Computed values

compound  symmetry  case  method  remark  result
ordered AlSb0.75As0.25  P-43m, cubic  point defect Co(Al), an ordered alloy  r²SCAN+rVV10  -  net atomic charge of Co from Bader analysis, defect charge state 0 0.32 e; net atomic charge of Co from Bader analysis, defect charge state -1 0.39 e
orthorhombic tantalum(V) nitride  -  point defect Co(Ta), on the 4c site with 6 N neighbours at a mean 2.08 Å  r2SCAN  this charge state isn't settled  net atomic charge of Co from Bader analysis, defect charge state -2 1.36 e